amorphous-phase Ga2O3, Ga atom (bonded to 5 O at 1.78 to 2.31 Å), defect-free, melt-quenched sample 5 by r2SCAN with semicore states (remark: such values missed their lab check; a learned potential made the glass) -> nuclear quadrupole coupling constant C_Q of ⁷¹Ga -30.6 MHz
InP, O_P-O_P, 0 charge state, C_2v configuration by RPBE at r2SCAN's lattice -> ⟨d(O–In)⟩ (other O of the defect pair, 3 neighbors, 64-site cell, 1 k-point) 2.253 Å, average distance between one of the two defect O atoms and 3 neighboring In atoms (64-site supercell, single k-point) 2.236 Å
amorphous ternary oxide containing indium and gallium in a mole ratio of 3 to 1, O atom (of those within 4 Å) whose 1s level changes most at an O vacancy (charge 0) by r2SCAN with a full core hole (remark: such values missed their lab check; a learned potential made the glass; some sites may ionize in a larger cell; some sites aren't minima in HSE06; some sites include a lasting rearrangement of the glass) -> defect-induced shift of the O K-edge XANES centroid for the same atom (mean of 28 sites) -0.05 eV, change in centroid energy of an atom's O K-edge absorption on introducing the defect, lowest of 28 sites -0.46 eV, shift in the center of gravity of the O K-edge absorption spectrum relative to the same atom in the defect-free structure, highest value among 28 sites 0.34 eV, 1σ dispersion of the change in X-ray absorption centroid position at the oxygen K edge over 28 sites 0.16 eV, O K-edge absorption centroid shift relative to the same atom without the defect, averaged over the 10 sites coordinated by 2 In and 1 Ga -0.05 eV, O K-edge absorption centroid shift relative to the same atom without the defect, averaged over the 3 sites coordinated by 2 In and 2 Ga -0.08 eV
pristine (101) facet of anatase TiO2, reaction Ti(tfac)3* + Htfac(g) → Ti(tfac)4* + H* (on O) (tfac = trifluoroacetylacetonate) at a top Ti atom (originally bonded to 5 O), cell area 1.55 nm² by HSE06-D3(BJ)//r2SCAN+rVV10 (remark: not checked against measurements; a state may be metastable; crowded by its periodic images) -> reaction energy of the ligand uptake step -1.05 eV
α-cristobalite SiO2(101) terminated by 4.9 non-geminal single silanol groups per nm², reaction O-SiH2Me* + O3 → O-SiHMe(OOOH)* (oxidant's insertion; following O-H* + SiH3Me → O-SiH2Me* + H2; the grafted Si is bonded to one O of the surface), surface supercell of 1.63 nm² by r2SCAN+rVV10 -> zero-point vibrational energy (ZPVE) correction to the barrier height, measured from the adsorbed state -0.07 eV, change in the transition-state energy on including ZPE, versus separated reactants -0.03 eV, zero-point energy correction to the adsorption energy before reaction 0.03 eV, ZPE(product) − ZPE(separated reactants) 0.19 eV
elementary step Ru(acac)2* + O* → Ru(acac)* + CH3C(O)2CHC(CH3)O* (acac = acetylacetonate) on Ru(10-11), acac: acetylacetonate by harmonic transition-state theory on RPBE//rev-vdW-DF2 (remark: the path may rise further; a much lower path may exist; only an estimate, as no saddle converged) -> log10 of the site-normalized forward rate constant in s⁻¹ at unit coverages, 200 °C -11.5, log10 of the site-normalized forward rate constant in s⁻¹ at unit coverages, 300 °C -7.3, log10 of the site-normalized forward rate constant in s⁻¹ at unit coverages, 400 °C -4.3
m-phase ZrO2(010) film between TiN(001) contacts with 5.5 added oxygen atoms per square nanometer, Y on Zr's site (2.9 Å into the monoclinic ZrO2(010) from the electrode's outer plane; nearest its centre are Y at 0.0 Å, O at 2.1 Å and O at 2.2 Å) in a stack by PBEsol on r2SCAN geometries (remark: atoms' shifts narrowly missed their lab check; one small model of the interface) -> initial-state shift in the 1s binding energy of one oxygen atom caused by the defect centered 3.6 Å away -0.04 eV
VSi2 (P6_222, no. 180), B at a vacancy trap on the Si sublattice, B adjacent to 5 Si and 5 V by DFT (r2SCAN) -> nearest B–Si separation 2.32 Å, nearest B–V separation 2.44 Å, d(B–V_Si) with the vacancy at the nearest ideal Si site 0.00 Å
Si, Ga_Si-Au_Si, lowest formation energy configuration for each q by DD-r2SCAN -> lowest of the three principal elastic dipole components, charge -1, Fermi level pinned to the VBM (positive = lattice dilation) -4.8 eV, intermediate principal component of the defect elastic dipole in charge state -1, Fermi energy at the valence-band maximum, positive for a defect that expands the host 3.9 eV, highest principal component of the elastic dipole tensor, P_max (charge state -1, Fermi level at the valence band maximum, positive for expansion of the host) 12.3 eV
CHCCHCHCC* + O* → CCCHCHCC* + OH* on Rh(100) by rev-vdW-DF2 (remark: this method missed its lab check) -> E_act vs. separately adsorbed reactants 1.34 eV
TiSi2 (Cmcm, no. 63), Pd_i by optB86b-vdW on r2SCAN geometries (remark: not checked against measurements) -> solution energy of Pd relative to bulk Pd 1.61 eV
monolayer SnTe in the SnS structure, at +2% strain along the zigzag axis with the other axis held, uniform polarization reversal at fixed lattice, s is the path length over all atoms by r2SCAN+rVV10 (remark: not checked against measurements) -> metal-atom polar displacement along the armchair axis (s = 0.06 Å) 0.22 Å, metal-atom polar displacement along the armchair axis (s = 0.13 Å) 0.19 Å, metal-atom polar displacement along the armchair axis (s = 0.2 Å) 0.14 Å, metal-atom polar displacement along the armchair axis (s = 0.28 Å) 0.08 Å, metal-atom polar displacement along the armchair axis (s = 0.36 Å) 0.00 Å
amorphous ternary oxide containing indium and zinc in a mole ratio of 1 to 5, O atom (bonded to 1 In and 3 Zn at 1.95 to 2.25 Å), defect-free, melt-quenched sample 3 by r2SCAN with semicore states (remark: such values missed their lab check; a learned potential made the glass) -> C_Q(¹⁷O) 3.74 MHz
interstitial O atom near the interface of a HfSiO4 layer on Si(001), 0.5 Å into the Si from interface 2, the lower (001) face of Si against HfSiO4, bonded to 3 Si at charge +2, bonded to 2 Si at charge -2, Fermi level at the VBM of Si, against O2 molecules by DFT (r2SCAN) (remark: one site in one model; not checked against measurements) -> formation energy of the defect with charge q = 0 -4.00 eV
vapor-phase conversion of VCl4 to V(N(CH3)2)Cl3 by ligand exchange with SiH3N(CH3)2 (byproduct SiH3Cl) by ωB97M-V//ωB97X-D3(BJ) (remark: not checked against measurements) -> activation enthalpy ΔH‡ at 298 K for the doublet pathway from isolated reactants 18.9 kJ/mol
CH3CH2CH3* → CH3CH2CH2* + H* on the Si-terminated Mo5Si3(110) surface by harmonic transition-state theory on RPBE//rev-vdW-DF2 (remark: the reactant is unbound in this method, so this means little) -> log10 kf(200 °C) in s⁻¹ -2.0, log10 kf(300 °C) in s⁻¹ 0.3, log10 kf(400 °C) in s⁻¹ 1.9